First-principles data

According to M06, Al₂Ga₂S₅Se in C2 has a calculated Eg (direct) of 2.918 eV.
At the r2SCAN level, YCuMnGe2 in I-4m2 (remark: without LO-TO splitting) shows an ω_max(Γ) of 260 cm-1.
According to r2SCAN+rVV10, Cs₂TaSBr₅ in I4mm has a V/N of 33.2 Å³ per atom.
At the r2SCAN level, CsK3Cl4 in Cmmm shows a formation energy from the elements of -2.22 eV atom⁻¹.
According to EAM (force field), TaMo5 in Cmmm (at 10 GPa) has a lowest Γ-point phonon frequency excluding acoustic modes (imaginary reported as negative) of 145.1 cm-1.
According to LDA, CsZnBiF6 in P312 has a conduction-band effective mass of 1.01 m0.
According to MACE-MPA-0 (machine-learned potential), InYTe₂ in R3m has a lowest Γ-point phonon frequency excluding acoustic modes (imaginary reported as negative) of 47.47 cm-1.
According to HSE06, lead diselenide (PbSe₂) in I4/mcm has a calculated Eg (direct) of 0.774 eV.
According to r2SCAN, SnPb₅Si₄Ge₂ in Cm has a ρ of 6.561 g/cm^3, an average nearest-neighbor distance of 2.549 Å, a lattice constant a of 7.624 Å, a unit-cell edge length b of 13.08 Å, a c-axis lattice parameter of 7.622 Å and a conventional-cell β of 109.8 °.
According to r2SCAN, Hf₂V₃Pt in R3̄m (-0.75% uniaxial strain along [0001]) (remark: without LO-TO splitting) has an ω_max(Γ) of 334 cm-1.
At the r2SCAN+SOC level, Mo2WRu3Ni6 in C2/m (-3.6% biaxial strain in the (001) plane) shows a V/N of 11.9 Å³ per atom.
According to r2SCAN, Na4Sn2Se3STe2 in P1 (remark: doubtful) has a harmonic average of the effective mass of holes over crystal directions of 0.711 m0.
According to PET-OMat-S (machine-learned potential), KNaZn₂P₂ in P4mm (on the lattice of RbNaZn2P2) has a lowest Γ-point phonon frequency excluding acoustic modes (imaginary reported as negative) of 90.40 cm-1.
At the rVV10 level, InGaSSe in P6₃mc (remark: without LO-TO splitting) shows an ω_max(Γ) of 287 cm-1.
At the SevenNet-l3i5 (machine-learned potential) level, MoPt₂Au₂ in P3̄m1 shows a G_Hill of 18.40 GPa, an isotropic Young's modulus in the Voigt–Reuss–Hill (VRH) scheme of 53.44 GPa, a c11 of 239.2 GPa, a c12 of 189.6 GPa, a c13 of 148.0 GPa and a c33 of 227.9 GPa.
At the LDA level, Ta₃Cu in Pm3̄n (on the lattice of Ta3Au) shows a density of states N(E) averaged over approximately EF ± 0.2 eV of 1.391 states/eV per atom.